SiO2/4H-SiC structure (polar faces) after nitridation, Si atom (bonded to 2 O at 1.64 Å, 1 C at 1.86 Å and 1 Si at 2.53 Å; 1.5 Å from the defect's centre; 1.0 Å into the amorphous SiO2 from the interface at the C face (000-1) of 4H-SiC) at an O vacancy (charge 0; 1.5 Å into the amorphous SiO2 from the interface at the C face (000-1) of 4H-SiC) in a stack by PBEsol ΔSCF on HSE06 geometries (remark: atoms' shifts narrowly missed their lab check; one small model of the interface; the frozen core made Si's shifts 12% too large in test molecules) -> Si 2p chemical shift relative to the same atom in the absence of the defect -0.71 eV, initial-state contribution to the Si 2p core-level shift relative to the same atom without the defect -0.17 eV, final-state component of the Si 2p CLS vs. the same atom in the defect-free cell -0.54 eV
amorphous HfO2 on amorphous SiO2, Si atom (bonded to 4 O at 1.61 to 1.66 Å; 3.8 Å from the defect's centre; 0.8 Å into the amorphous SiO2 from the interface) at interstitial O (charge 0; 1.8 Å into the amorphous HfO2 from the interface) in a stack by PBEsol ΔSCF on HSE06 geometries (remark: atoms' shifts narrowly missed their lab check; one small model of the interface; includes a wider rearrangement of the stack; atoms move off their sites; the frozen core made Si's shifts 12% too large in test molecules) -> Si 2p chemical shift relative to the same atom in the absence of the defect 0.15 eV, initial-state contribution to the Si 2p core-level shift relative to the same atom without the defect 0.13 eV, final-state component of the Si 2p CLS vs. the same atom in the defect-free cell 0.02 eV